At the N12 level, Pd6InSb (#123) shows a near-Fermi-level density of states (DOS, window half-width ≈ 0.2 eV) of 0.292 states/eV per atom.